| Compound | Space group | System | Theory | Remark | E_surf [J/m^2] | observed |
|---|---|---|---|---|---|---|
| Mg2ZnSi3N6 | Cm, #8 | (010) facet, 9.2-Å-thick slab | PW91 | doubtful: it includes the strain energy of another functional's geometry | 0.97 | - |
| EuSrO2 | P4/mmm, #123 | (110) facet, 5.1-Å-thick slab | PET-OMat-S (machine-learned potential) | - | 0.32 | - |
| Al2GaNP2 | P3m1 | (11-20) surface, 5.5 Å film | MS2 | doubtful: it includes the strain energy of another functional's geometry | 0.84 | - |
| Ni3P2Cl2 | C2/m, #12 | (010) facet, 4.7-Å-thick slab | GGA-PBE | - | 0.37 | - |
| zircon-type HfSiO4 | - | (110) facet, 9.3-Å-thick slab | GGA-PBEsol | - | 1.38 | - |
| K2CdSiSe4 | I-4, #82 | (100) facet, 3.8-Å-thick slab | LDA | doubtful: it includes the strain energy of another functional's geometry | 0.39 | - |
| Y2Sc2InN5 | I4/mmm, #139 | (110) facet, 4.7-Å-thick slab | r2SCAN+rVV10 | doubtful: it includes the strain energy of another functional's geometry | 1.26 | - |
| PtCuAl4 | P4/mmm, #123 | (101) facet, 6.7-Å-thick slab | r²SCAN | doubtful: it includes the strain energy of another functional's geometry | 1.29 | - |
| Fe2B | I4/mcm, #140 | (101) facet, 4.7-Å-thick slab | MACE-MPA-0 (machine-learned potential) | - | 2.75 | - |
| dhcp K | P63/mmc, #194 | (10-10) facet, 16.3-Å-thick slab | GGA-PBEsol | doubtful: it includes the strain energy of another functional's geometry | 0.12 | K (bcc, Im-3m): mean surface energy 0.149 J/m² |
| CoB | Pnma, #62 | (100) facet, 7.6-Å-thick slab | GGA-PBE | doubtful: it includes the strain energy of another functional's geometry | 3.04 | - |
| TiCo | Pm-3m, #221 | (110) facet, 6.2-Å-thick slab | MACE-MPA-0 (machine-learned potential) | - | 1.88 | - |